Crystal, Case, Functional, Result
the fourth intermediate in the aqueous cleavage of the Si-O bond of Si(OSiH3)2F-OSiH3 (a cluster model of SiO2) by water, "3 further explicit waters, in pure water, associative path; at this point: adduct", B3LYP-D4/C-PCM, interatomic distance r(Si-O) for the bond to the departing group 1.941 Å
"first TS for cleaving the Si-O bond of an organosilicate low-k cluster, Si(CH3)(OH)2-OSiH3, by aqueous OH⁻", "6 further explicit waters, etchant at 1 mol/L, associative path; at this point: Si-O forms", B3LYP-D4/C-PCM, interatomic distance r(Si-O) for the bond to the departing group 1.695 Å; magnitude of the imaginary wavenumber 170 cm^-1; length of the partially formed Si-O bond 2.321 Å; entering group–reaction centre–leaving group angle 172 deg
transition state in the aqueous cleavage of the Si-O bond of Si(CH3)(OH)2-OSiH3 (a cluster model of a low-k organosilicate) by water, "1 further explicit water, in pure water, direct path with no adduct; at this point: Si-O forms, Si-O breaks and 2 H transfers", B3LYP-D4/C-PCM, interatomic distance r(Si-O) for the bond to the departing group 1.858 Å; magnitude of the imaginary wavenumber 438 cm^-1; length of the partially formed Si-O bond 1.746 Å; entering group–reaction centre–leaving group angle 85 deg